Calculated properties

FeGaGe in Fddd, no. 70, (010) surface plane, 4.3-Å-thick slab; HSE06; calculated Eg: 0.00 eV
Pb3SnSe4 in I4/mmm, (100) surface, 12.1 Å film; BEEF-vdW; ionization potential: 4.43 eV
Rb2NiS2 in Immm, As substituting for S, 25% As; r2SCAN; net spin magnetic moment per cell: 1 Bohr magnetons; maximum local spin moment: 0.340 Bohr magnetons
ordered Hf₀.₂Zr₀.₂Ti₀.₆N in I4mm, no. 107, neutral vacancy on the titanium sublattice (VTi) (site 1 of 3), 50-atom supercell; r²SCAN+SOC; density of states within about 0.4 eV of the Fermi energy: 0.369 states/eV per atom